| formula | functional | result |
|---|---|---|
| fluorite CaF2 (110)/cubic AlAs (110) heterojunction | r²SCAN+rVV10 with HSE06 band edges | valence-band offset (CaF2 minus AlAs) -5.66 eV; conduction-band offset (CaF2 minus AlAs) 1.85 eV |
| cubic SrMnO3 (100)/c-BN (100) heterojunction | r²SCAN+rVV10 with HSE06 band edges | valence-band offset (SrMnO3 minus BN) -0.17 eV; conduction-band offset (SrMnO3 minus BN) -4.01 eV |
| Fm-3m CaO(100) on Pm-3m PbTiO3(100) | r²SCAN+rVV10 with HSE06 band edges | valence-band offset (CaO minus PbTiO3) -1.30 eV; conduction-band offset (CaO minus PbTiO3) 1.31 eV |
| orthorhombic antiperovskite Sr3SiO (010)/orthorhombic MgSiN2 (010) heterojunction | r²SCAN+rVV10 with HSE06 band edges | valence-band offset (Sr3SiO minus MgSiN2) 3.19 eV; conduction-band offset (Sr3SiO minus MgSiN2) -1.71 eV |